formula	case	theory	remark	result
V_O with added S near the a-Al$_{2}$O$_{3}$/a-In$_{3}$GaZn$_{2}$O$_{8}$ interface	0.4 Å deep in a-In$_{3}$GaZn$_{2}$O$_{8}$, measured from interface 1	HISS	one site in one model; a metastable level in HSE06; the same calculation in HSE06 missed its lab check	+1/0 CTL referenced to the VBM of amorphous In$_{3}$GaZn$_{2}$O$_{8}$ 1.54 eV
substitutional Zn on an Hf site near the amorphous HfO$_{2}$/amorphous In$_{3}$GaZn$_{2}$O$_{8}$ interface	within a-HfO$_{2}$, 5.8 Å beyond interface 2, first shell of 6 O	hybrid DFT (HSE06)	one site in one model; this method missed its lab check	0/-2 CTL referenced to the VBM of amorphous In$_{3}$GaZn$_{2}$O$_{8}$ 1.30 eV; separation between the amorphous In$_{3}$GaZn$_{2}$O$_{8}$ conduction-band edge and the 0/-2 trap level, E$_{C}$ − E$_{t}$ 0.97 eV; 0/-2 CTL referenced to the VBM of amorphous HfO$_{2}$ 1.20 eV; separation between the amorphous HfO$_{2}$ conduction-band edge and the 0/-2 trap level, E$_{C}$ − E$_{t}$ 4.35 eV